DFT results

Compound; Space group; Case; Theory; Remark; Result; measured
Ni3SnPbS2; R-3m; -; r2SCAN; -; average volume per atom 17.0 Å3/atom; -
SiC; P63/mmc; (10-10) slab, t_film = 12.4 Å; PET-OMat-S (machine-learned potential); -; E_surf 2.62 J m-2; SiC (hexagonal, P63mc): mean surface energy 3 J/m²
AlN; F-43m; neutral Al monovacancy, 32-atom supercell; HSE06; -; "calculated max. energy gap near E_F 2.213 eV; calculated occupied-unoccupied gap 1.357 eV; net spin magnetization integrated over the cell 3 μ_B; maximum spin magnetic moment on a single atom 0.471 μ_B"; undoped AlN (zincblende, F-43m): band gap 5.34 eV
BaAg2SnS4; I222; (001) slab, t_film = 12.5 Å; WC; -; IP 5.04 eV; -
AlGa2BNP3; Pm; -; PBE; doubtful: it includes the strain energy of another functional's geometry; formation enthalpy -0.37 eV per atom; -
zinc blende GaN; -; (110) slab, t_film = 7.9 Å; HSE06@PBE; -; calculated minimum direct energy gap 2.837 eV; bulk GaN (zincblende, F-43m): band gap 3.3 eV (0 K, direct)
HfO2; Pca21; (100) surface, 5.2 Å film; HSE06@PBE; -; calculated VBM–CBM gap 5.94 eV; bulk HfO2 (phase not stated): band gap 5.65 eV (300 K)
AgCu; P3m1; (11-20) surface, 4.1 Å film; PBEsol; -; density of states N(E) averaged over approximately E_F ± 0.2 eV 0.283 states/eV per atom; -
Mo2P2O; R-3m; (0001) slab, t_film = 18.6 Å; PBE; -; density of states N(E) averaged over approximately E_F ± 0.2 eV 0.757 states/eV per atom; -
YTaBr7Cl; P1; -; PBE+D3(BJ); doubtful; CBM effective mass 1.81 m_e; -
lautite (CuAsS); -; (100) slab, t_film = 5.7 Å; PET-OMAD-S (machine-learned potential); -; E_surf 0.43 J m-2; -
antimonselite (Sb2Se3); -; sheet, 1L nanosheet; optB88-vdW; -; EA 4.55 eV; Sb2Se3 (Pnma): electron affinity 4.15 eV
PbGe3SSeTe2; Pmm2; -; SevenNet-l3i5 (machine-learned potential); -; average volume per atom 27.5 Å3/atom; -
In; -; (001) film, with a thickness of about 7 Å; r2SCAN; -; work function φ 4.28 eV; -
ThRu2B2; Fddd; -; r2SCAN; -; density of states N(E) averaged over approximately E_F ± 0.4 eV 0.319 states/eV per atom; -
TaCo2Ag; Fm-3m; (110) slab, t_film = 8.5 Å; PBE; -; "mean NN distance 2.496 Å; extent of the slab's atomic coordinates along the surface normal 7.482 Å; separation of the closest pair of atoms 2.421 Å"; -
Sc4AlGaN6; C2/m; (010) slab, t_film = 9.2 Å; r2SCAN; -; E_surf 2.74 J m-2; -
ScGaN2; R-3m; (10-10) slab, t_film = 4.5 Å; r2SCAN; -; IP 3.02 eV; -
ZrNb2CN2; I4/mmm; -; MACE-MPA-0 (machine-learned potential); without LO-TO splitting; highest phonon wavenumber at q = 0 (without LO–TO splitting) 543 cm^-1; -
zinc blende GaAs; F-43m; (110) slab, t_film = 8.1 Å; PBE; -; "mean NN distance 2.479 Å; extent of the slab's atomic coordinates along the surface normal 6.635 Å; separation of the closest pair of atoms 2.466 Å"; -
Ga4TeSeS2; -; sheet; r2SCAN; -; m_h* (harmonic average over directions) 0.215 m_e; -
K3RbNi2O4; Amm2; -; PBE; doubtful; CBM effective mass 7.67 m_e; -
ZrTiN2; P4/mmm; Hf substituting for Zr, 12.5% Hf; PBEsol; -; density of states N(E) averaged over approximately E_F ± 0.4 eV 0.398 states/eV per atom; -
GaAlO3; Cm; -; TPSS; doubtful: it includes the strain energy of another functional's geometry; formation enthalpy -2.51 eV per atom; -
YTiGe; P4/nmm; (100) slab, t_film = 8.0 Å; PBEsol; -; work function φ 3.52 eV; -
Al3GaO6; Cm; neutral Al monovacancy (site 1 of 3), 30-atom supercell; r2SCAN+D3(BJ)-ATM; -; "net spin magnetization integrated over the cell 3 μ_B; maximum spin magnetic moment on a single atom 0.639 μ_B"; -
1T-CrTe2; P-3m1; sheet, 3 layers; LDA; -; "density of states N(E) averaged over approximately E_F ± 0.2 eV 0.590 states/eV per atom; spin polarization P close to the Fermi level 51.01 %; maximum spin magnetic moment on a single atom 3.252 μ_B"; -
MgAl3; Cmmm; Pb atom occupying an Al lattice site (next to 8 Al and 4 Mg), 1 in every 24 substituted; r2SCAN; doubtful: it includes the strain energy of another functional's geometry; substitutional energy 0.93 eV; -
NiTi2; Fm-3m; Ag atom occupying a Ni lattice site, 1 in every 8 substituted; PBEsol; doubtful; net spin magnetization integrated over the cell 1.505 μ_B; -
NbVO4; I41md; (110) slab, t_film = 9.4 Å; PBEsol; -; "mean NN distance 1.894 Å; extent of the slab's atomic coordinates along the surface normal 9.074 Å; separation of the closest pair of atoms 1.818 Å"; -
Zn3SO2; Cmc21; (110) surface, 5.1 Å film; HSE06@PBE; -; calculated VBM–CBM gap 3.40 eV; -
YInTe2Cl2; Pc; sheet, 2 layers; PBE+D3(BJ); doubtful; EA 3.85 eV; -